Computed values

SnSe$_2$, isolated sheet, +1.5% biaxial strain in its plane; PBE; lowest optical phonon at the zone centre (negative if imaginary) 104.0 cm⁻¹
rhombohedral TiW$_2$NbCo$_8$ (R3m); PBEsol; net magnetic moment 0.27 μB per atom
tetragonal ordered K0.5Li0.5HS (No. 115); RPBE+D3 (remark: doubtful); hole mass (harmonic mean over directions) 1.299 m_e
rhombohedral BiSbSeTe$_2$ (R3m), +1.2% biaxial strain in the (0001) plane; PBE+D3(BJ) (remark: without LO-TO splitting); highest zone-center phonon frequency 166 cm⁻¹
rhombohedral Cd$_2$TiSnO$_6$ (R3), +2% biaxial strain in the (0001) plane, other dimensions held; r²SCAN; mean distance to the nearest neighbour 2.054 Å; shortest distance from Sn to its first shell of neighbours 2.061 Å; longest distance from Sn to its first shell of neighbours 2.145 Å
monoclinic HfSSe (P2/m); optB88-vdW; formation energy -1.69 eV per atom
hexagonal Mn$_5$Si$_3$ (P6$_3$/mcm), +3% biaxial strain in the (0001) plane; PBE; calculated band gap 0.00 eV [lab value: unstrained Mn5Si3 (P63/mcm): band gap = 0 eV (metallic, no gap)]
trigonal BAlAsBi (P3m1); SevenNet-l3i5 (machine-learned potential); shear modulus (Hill average) 26.91 GPa; Young's modulus (Hill average) 68.73 GPa; elastic constant C11 81.29 GPa; elastic constant C12 27.67 GPa; elastic constant C13 29.42 GPa; elastic constant C33 140.6 GPa
tetragonal TlAlSe$_2$ (I4/mcm), +0.75% biaxial strain in the (100) plane; GW (G₀W₀@PBE); calculated band gap 1.14 eV
Ge3N4 (I-43d), -2.25% biaxial strain in the (110) plane; PBE; calculated smallest direct gap 1.853 eV
orthorhombic MgPdO$_2$ (Pmna); PBE; lowest optical phonon at the zone centre (negative if imaginary) 94.51 cm⁻¹
tetragonal ZrWN$_2$ (P4/mmm); PET-OMat-S (machine-learned potential); volume 11.2 Å³ per atom
cubic TiIn (Pm$\bar{3}$m); LDA (remark: doubtful: it includes the strain energy of another functional's geometry); energy relative to the CuPt type structure -28.06 meV/atom
HfTiZr2O8 (I-42m), -1.5% uniaxial strain along [001]; r²SCAN; mean transverse strain 0.260 %
cubic BaGd (Pm$\bar{3}$m), +2% biaxial strain in the (001) plane, other dimensions held; r²SCAN; net magnetic moment 3.96 μB per atom
orthorhombic CrCl$_2$ (Pnn2); PBEsol; largest spin moment on one atom 3.321 μB [lab value: CrCl2 (Pnnm): ordered moment = 3.68 μB (for Cr, 4.2 K)]
orthorhombic TiW$_2$NbSi$_4$ (Pmm2); PET-MAD-S 1.6 (machine-learned potential) (remark: doubtful: it relaxed to a cell whose proportions differ from the given one's by over 8%); volume 15.6 Å³ per atom
CaPbHfTiO6 (P-421m); revPBE (remark: doubtful: it includes the strain energy of another functional's geometry); energy relative to the I-4 order 1.616 meV/atom
orthorhombic NbWSe$_4$ (Cmmm); PBE; formation energy -0.36 eV per atom
monoclinic CaCdBr$_4$ (C2/m); PBE+D3(BJ); lowest optical phonon at the zone centre (negative if imaginary) 48.85 cm⁻¹
tetragonal BeO (P4$_2$/mnm), +1% biaxial strain in the (001) plane; Tersoff (force field); energy relative to the unstrained cell 2.582 meV/atom; mean in-plane stress, positive in tension 4.747 GPa
cubic Y$_2$CoTiO$_6$ (Fm$\bar{3}$m); PET-OMat-S (machine-learned potential); lowest optical phonon at the zone centre (negative if imaginary) -316.6 cm⁻¹
cubic Ti$_3$Cu (Pm$\bar{3}$n); PBEsol; formation energy -0.08 eV per atom
Cr2WMoN4 (P3m1); MACE-MPA-0 (machine-learned potential); formation energy -0.40 eV per atom
Bi$_2$S$_3$, isolated sheet, +3% uniaxial strain along a shortest lattice vector; PBE+D3; ionization potential 6.46 eV
trigonal Zr$_{10}$SiAsSb$_6$ (P$\bar{3}$1m), -1% uniaxial strain along [0001]; SevenNet-0 (machine-learned potential); volume 21.3 Å³ per atom
hexagonal TaWSe$_4$ (P$\bar{6}$m2), +0.75% uniaxial strain along [11-20]; PBE+D3(BJ); volume 20.5 Å³ per atom
rhombohedral NbReS$_4$ (R3m), at 1.5 GPa; PBE+D3(BJ); density of states within about 0.2 eV of the Fermi level 0.593 states/eV per atom; spin polarisation near the Fermi level 14.74 %; largest spin moment on one atom 0.253 μB
BiSnSbS$_4$, isolated sheet; GLLB-SC (remark: doubtful); hole mass (harmonic mean over directions) 0.352 m_e
rhombohedral ScGaN$_2$ (R$\bar{3}$m), on the lattice of ScAlN2; HSEsol+SOC; calculated band gap 2.54 eV
monoclinic CaCr$_4$O$_7$ (C2/c); PBE+U; calculated gap between filled and empty bands at the mesh's k-points, which can be wider than the band gap (0 if under 0.1 eV) 0.84 eV
orthorhombic SnGe$_7$ (Amm2); MS2 (remark: doubtful: it includes the strain energy of another functional's geometry); formation energy 0.12 eV per atom